DFT results

r2SCAN + harmonic transition-state theory predicts that a missing O atom near the interface of Al-doped HfO₂/SiO₂ on an Si(001) substrate (0.8 Å into the amorphous SiO2 from interface 2, the first interface of SiO2 with HfO2, total charge 0, reaction: Si-Si + a free H atom → Si• + H-Si, or a bridge of H) (remark: one path at one site in one model; may include a change elsewhere in the stack; only H's modes are counted; no tunnelling; not checked against measurements) has a kinetic isotope effect on the reverse rate constant, kH/kD, at 125 °C of 4.0 and a kinetic isotope effect on the reverse rate constant, kH/kD, at 400 °C of 2.2.